Computed values

formula	case	method	remark	¹¹⁵In nuclear quadrupole coupling constant (C_Q) [MHz]
amorphous In-Ga-Zn oxide (In:Ga:Zn = 10:1:1)	In atom (bonded to 4 O; to 5 O without the defect; 2.34 Å from the defect) at an O vacancy (charge +2; the missing O was bonded to 3 In and 1 Ga; nearest metals Ga at 2.2 Å, In at 2.3 Å, In at 2.8 Å and Ga at 3.9 Å)	HSE06 on r²SCAN geometries	such values missed their lab check, which had only other elements; a learned potential made the glass; includes a lasting rearrangement of the glass	-185